r2SCAN run on Ti5Ta2Nb (#42) finished: formation energy = 0.10 eV per atom
r2SCAN run on La2Rh4InSn3 (P-4m2) finished: states at the Fermi level = 0.68 per eV per atom
r2SCAN run on Mg4Zn3 (#148) finished: absorption of a small sphere in water (400 to 700 nm) = 6.8 μm²/μm³, absorption of a small sphere in water (700 to 1350 nm) = 1.1 μm²/μm³
r2SCAN run on V4Co5 (#139) finished: largest spin moment within a sphere = 1.25 μB, best other order less best altermagnet = -51 meV per magnetic atom
HSE06 run on Ca2CeMoO6 (#14) finished: calculated band gap = 1.30 eV
HSE06 run on CrReAl (#107) finished: calculated band gap = 0.00 eV
r2SCAN+rVV10 run on C16H36I8N4O4Pb3 (#2) finished: mean electron effective mass = 5.90 electron masses
r2SCAN+rVV10 run on KUBr6 (#12) finished: electron mass within layers = 7.4 m_e, electron density of states mass = 11 m_e, effective density of conduction states at 300 K = 9.1e+20 per cm³, distance to the next conduction band of its spin = 0.00 eV, hole density of states mass = 25 m_e, effective density of valence states at 300 K = 3.1e+21 per cm³
r2SCAN+U run on TlNp2Br8 (#2) finished: net magnetic moment = 0.64 μB per atom
r2SCAN run on BaSn(AsO4)2 (P-3) finished: electron density of states mass = 0.47 m_e, effective density of conduction states at 300 K = 8.1e+18 per cm³, distance to the next conduction band = 2.15 eV, hole mass = 2.5 m_e, hole density of states mass = 4.3 m_e, effective density of valence states at 300 K = 2.2e+20 per cm³
r2SCAN run on Cu2Au5Zn (#139) finished: states at the Fermi level per eV per atom of its element (Cu 3d) = 0.092, states at the Fermi level per eV per atom of its element (Au 5d) = 0.096, states at the Fermi level per eV per atom of its element (Zn 3d) = 0.004
r2SCAN run on Hf2TaZn (#123) finished: states at Fermi level with spin-orbit coupling = 0.96 per eV per atom, cohesive energy with spin-orbit coupling = 5.32 eV/atom